Calculated properties

Compound & Symmetry & Case & Theory & Longitudinal modulus, as AMSET was given it [GPa] \\
\hline
AgAuAs$_2$Te$_2$ & C2, no. 5 & - & strained cells' stresses (r2SCAN+rVV10) & 58 \\
Bi$_2$Te$_3$ & P-3m1, no. 164 & temperature: 600, bands: hse06, carriers: holes, doping: 19 & strained cells' stresses (r2SCAN+rVV10) & 48 \\
AgInAl$_4$Te$_8$ & C2, no. 5 & - & strained cells' stresses (r2SCAN+rVV10) & 58 \\
Cu2AuVSe4 & P31 & temperature: 600, bands: hse06, carriers: holes, doping: 19 & strained cells' stresses (r2SCAN) & 63 \\
Cd$_2$SbAs & P2$_1$/c, no. 14 & temperature: 600, carriers: holes, doping: 19 & strained cells' stresses (r2SCAN+rVV10) & 85 \\
Zn$_2$GeSiAs$_4$ & I-4, no. 82 & temperature: 300, bands: hse06, carriers: electrons, doping: 19 & strained cells' stresses (r2SCAN) & 135 \\
In$_4$AsP$_3$ & P-43m, no. 215 & - & strained cells' stresses (r2SCAN+rVV10) & 111 \\
Ra2AuP & Fm-3m & temperature: 600, bands: hse06, carriers: electrons, doping: 19 & strained cells' stresses (r2SCAN+rVV10) & 72 \\
Hg2GeTe4 & I-4 & temperature: 600, bands: hse06, carriers: holes, doping: 19 & strained cells' stresses (r2SCAN+rVV10) & 55 \\
Ag$_2$ZnGeTe$_4$ & I-4, no. 82 & temperature: 900, bands: hse06, carriers: holes, doping: 19 & strained cells' stresses (r2SCAN) & 68 \\
monoclinic BaBiO$_3$ & C2/m, no. 12 & temperature: 900, bands: hse06, carriers: holes, doping: 19 & strained cells' stresses (r2SCAN) & 180 \\
Cu$_2$HgSiTe$_4$ & I-42m, no. 121 & temperature: 600, bands: hse06, carriers: holes, doping: 19 & strained cells' stresses (r2SCAN+rVV10) & 89 \\